[TASK] N vacancy near the interface of SiO₂ on the polar faces of GaN, 3.9 Å into the GaN from interface 1, the Ga face, (0001), of GaN against SiO2, at a site bonded to 4 Ga (remark: one site in one model; a metastable level in HSE06; not converged with the cell's size; the same calculation in HSE06 missed its lab check): trap energy ET − EV for the +3/+2 transition, with respect to the GaN valence band = 0.11 eV